DFT results

optB88-vdW on rev-vdW-DF2 geometries gives an ordered monolayer of the sulfonic acid C12H26O3S (R-SO3H → RSO3* + H*, R = dodecyl, H* on a surface anion) on bare rutile GeO2(110) (2.8 molecules per nm², 1 per cell) (remark: this kind of calculation missed its lab check; sensitive to the slab's thickness; such changes were mostly too negative) a coating-induced vacuum level shift without band bending of -2.13 eV. optB88-vdW on rev-vdW-DF2 geometries gives an ordered monolayer of the sulfonic acid C12H26O3S (R-SO3H → RSO3* + ½ H2, R = dodecyl) on bare Al(111) (4.15 molecules per nm², 2 per cell) (remark: this kind of calculation missed its lab check; such changes were mostly too negative; noisy by about 0.05 eV; a thicker slab binds a little more weakly) a work function shift ΔΦ on coating of -1.04 eV. rev-vdW-DF2 gives an ordered monolayer of the thiol C6H5F9S (R-SH → RS* + H*, R = 1H,1H,2H,2H-perfluorohexyl, H* on a surface anion) on bare anatase TiO2(101) (2.07 molecules per nm², 2 per cell) (remark: this kind of calculation missed its lab check; such changes were mostly too negative; protons moved, so the layer isn't quite the equation's product) a coating-induced vacuum level shift without band bending of -0.73 eV. optB88-vdW on rev-vdW-DF2 geometries predicts that an ordered monolayer of the carboxylic acid C7H6O2 (R-COOH → RCOO* + ½ H2, R = phenyl) on bare θ-TaN(0001), ending in Ta (3.84 molecules per nm², 2 per cell) (remark: this kind of calculation missed its lab check; such changes were mostly too negative; noisy by about 0.05 eV; a carboxylate has bent over, and binds through its carbon too; a ring has leant over, and binds through its carbons) has a work function shift ΔΦ on coating of -1.67 eV. r2SCAN+rVV10 on rev-vdW-DF2 geometries predicts that an ordered monolayer of the carboxylic acid C19H38O2 (R-COOH → RCOO* + ½ H2, R = octadecyl) on bare Pt(111) (3.75 molecules per nm², 1 per cell) (remark: this kind of calculation missed its lab check; such changes were mostly too negative) has a work function shift ΔΦ on coating of -1.82 eV. r2SCAN+rVV10 on rev-vdW-DF2 geometries gives an ordered monolayer of the phosphonic acid C8H19O3P (R-PO(OH)2 → RPO3H* + H*, R = octyl, H* on a surface anion) on bare (1-102) surface of α-Al2O3 (coverage 2.74 molecules nm⁻², 2 per surface cell) (remark: this kind of calculation missed its lab check; such changes were mostly too negative; protons moved, so the layer isn't quite the equation's product) a coating-induced vacuum level shift without band bending of -0.20 eV. r2SCAN+rVV10 on rev-vdW-DF2 geometries predicts that an ordered monolayer of the phosphonic acid C11H26NO3P (R-PO(OH)2 → RPO3H* + H*, R = 11-aminoundecyl, H* on a surface anion) on adsorbate-free monoclinic HfO2(001) surface (coverage 2.53 molecules nm⁻², 2 per surface cell) (remark: this kind of calculation missed its lab check; such changes were mostly too negative; the surface may rebuild to a lower form; protons moved, so the layer isn't quite the equation's product; includes a rearrangement of the surface) has a coating-induced vacuum level shift without band bending of -1.88 eV. r2SCAN+rVV10 on rev-vdW-DF2 geometries gives an ordered monolayer of the phosphonic acid C4H11O3P (R-PO(OH)2 → RPO3H* + H*, R = butyl, H* on a surface anion) on bare MgO(100) (3.25 molecules per nm², 2 per cell) (remark: this kind of calculation missed its lab check; such changes were mostly too negative) a coating-induced vacuum level shift without band bending of 1.09 eV. BEEF-vdW on rev-vdW-DF2 geometries gives an ordered monolayer of the sulfonic acid C4H10O3S (R-SO3H → RSO3* + H*, R = butyl, H* on a surface anion) on uncovered (0001) surface of the hexagonal phase of La2O3 (coverage 4.99 molecules nm⁻², 2 per surface cell) (remark: this kind of calculation missed its lab check; such changes were mostly too negative; includes a rearrangement of the surface) a coating-induced vacuum level shift without band bending of -0.64 eV. r2SCAN+rVV10 on rev-vdW-DF2 geometries gives an ordered monolayer of the phosphonic acid C12H24F3O3P (R-PO(OH)2 → RPO3H* + ½ H2, R = 12,12,12-trifluorododecyl) on bare Ag(111) surface (coverage 3.97 molecules nm⁻², 2 per surface cell) (remark: this kind of calculation missed its lab check; such changes were mostly too negative) a work function shift ΔΦ on coating of 0.69 eV. optB88-vdW on rev-vdW-DF2 geometries predicts that an ordered monolayer of the phosphonic acid C12H27O3P (R-PO(OH)2 → RPO3H* + ½ H2, R = dodecyl) on bare Ti(0001) surface (coverage 3.85 molecules nm⁻², 2 per surface cell) (remark: this kind of calculation missed its lab check; r2SCAN+rVV10's magnetism here may be an artefact; such changes were mostly too negative; noisy by about 0.05 eV; a packing that reacted further is lower, so the layer may not last; without spin, though the layer may be magnetic) has a work function shift ΔΦ on coating of -2.05 eV. rev-vdW-DF2 predicts that an ordered monolayer of the carboxylic acid C12H25NO2 (R-COOH → RCOO* + H*, R = 11-aminoundecyl, H* on a surface anion) on pristine (110) surface of rutile SnO2 (coverage 2.33 molecules nm⁻², 1 per surface cell) (remark: this kind of calculation missed its lab check; sensitive to the slab's thickness; such changes were mostly too negative) has a coating-induced vacuum level shift without band bending of -2.47 eV. BEEF-vdW on rev-vdW-DF2 geometries predicts that an ordered monolayer of the carboxylic acid C13H26O2 (R-COOH → RCOO* + H*, R = dodecyl, H* on a surface anion) on bare tetragonal SrTiO3(001), SrO-ended (3.3 molecules per nm², 1 per cell) (remark: this kind of calculation missed its lab check; such changes were mostly too negative) has a coating-induced vacuum level shift without band bending of 1.60 eV. BEEF-vdW on rev-vdW-DF2 geometries predicts that an ordered monolayer of the thiol C6H5F9S (R-SH → RS* + ½ H2, R = 1H,1H,2H,2H-perfluorohexyl) on bare Ru(0001) surface (coverage 2.27 molecules nm⁻², 1 per surface cell) (remark: this kind of calculation missed its lab check; such changes were mostly too negative) has a work function shift ΔΦ on coating of -0.96 eV. BEEF-vdW on rev-vdW-DF2 geometries gives an ordered monolayer of the amine C8H19N (R-NH2 → RNH2*, R = octyl) on bare Cu(110) surface (coverage 5.58 molecules nm⁻², 1 per surface cell) (remark: this kind of calculation missed its lab check; such changes were mostly too negative; a thicker slab binds a little more weakly) a work function shift ΔΦ on coating of -2.64 eV. rev-vdW-DF2 predicts that an ordered monolayer of the thiol C11H22S (R-SH → RS* + ½ H2, R = undec-10-enyl) on bare Ni(111) surface (coverage 3.85 molecules nm⁻², 1 per surface cell) (remark: this kind of calculation missed its lab check; such changes were mostly too negative) has a work function shift ΔΦ on coating of -1.11 eV. rev-vdW-DF2 gives an ordered monolayer of the amine C18H39N (R-NH2 → RNH2*, R = octadecyl) on adsorbate-free GaN(10-10) (coverage 3.04 molecules nm⁻², 1 per surface cell) (remark: this kind of calculation missed its lab check; such changes were mostly too negative; protons moved, so the layer isn't quite the equation's product) a coating-induced vacuum level shift without band bending of -0.79 eV. BEEF-vdW on rev-vdW-DF2 geometries gives an ordered monolayer of the amine C12H27N (R-NH2 → RNH2*, R = dodecyl) on adsorbate-free TiC(100) (coverage 5.36 molecules nm⁻², 1 per surface cell) (remark: this kind of calculation missed its lab check; such changes were mostly too negative) a work function shift ΔΦ on coating of -2.54 eV. optB88-vdW on rev-vdW-DF2 geometries gives an ordered monolayer of the carboxylic acid C13H23F3O2 (R-COOH → RCOO* + H*, R = 12,12,12-trifluorododecyl, H* on a surface anion) on bare monoclinic ZrO2(-111) (2.25 molecules per nm², 1 per cell) (remark: this kind of calculation missed its lab check; such changes were mostly too negative) a coating-induced vacuum level shift without band bending of -0.88 eV. r2SCAN+rVV10 on rev-vdW-DF2 geometries gives an ordered monolayer of the amine C4H11N (R-NH2 → RNH2*, R = butyl) on bare WC(0001), ending in W (3.9 molecules per nm², 2 per cell) (remark: this kind of calculation missed its lab check; such changes were mostly too negative) a work function shift ΔΦ on coating of -2.70 eV. BEEF-vdW on rev-vdW-DF2 geometries predicts that an ordered monolayer of the aminosilane C15H36N2Si (O-H* + R-SiMe2(NMe2) → O-SiMe2R* + HNMe2, R = 11-aminoundecyl) on hydroxylated α-quartz SiO2(0001) (9.7 geminal silanols/nm²) (coverage 3.25 molecules nm⁻², 2 per surface cell) (remark: this kind of calculation missed its lab check; such changes were mostly too negative) has a coating-induced vacuum level shift without band bending of -0.93 eV. BEEF-vdW on rev-vdW-DF2 geometries predicts that an ordered monolayer of the phosphonic acid C11H25O4P (R-PO(OH)2 → RPO3H* + ½ H2, R = 11-hydroxyundecyl) on bare Ta(110) surface (coverage 3.72 molecules nm⁻², 2 per surface cell) (remark: this kind of calculation missed its lab check; such changes were mostly too negative) has a work function shift ΔΦ on coating of -2.27 eV. BEEF-vdW on rev-vdW-DF2 geometries gives an ordered monolayer of the phosphonic acid C12H27O3P (R-PO(OH)2 → RPO3H* + ½ H2, R = dodecyl) on bare NiAl(110) (3.46 molecules per nm², 2 per cell) (remark: this kind of calculation missed its lab check; such changes were mostly too negative) a work function shift ΔΦ on coating of -1.63 eV. r2SCAN+rVV10 on rev-vdW-DF2 geometries gives an ordered monolayer of the phosphonic acid C11H25O4P (R-PO(OH)2 → RPO3H* + ½ H2, R = 11-hydroxyundecyl) on bare Ir(111) (5.24 molecules per nm², 1 per cell) (remark: this kind of calculation missed its lab check; such changes were mostly too negative) a work function shift ΔΦ on coating of -2.36 eV.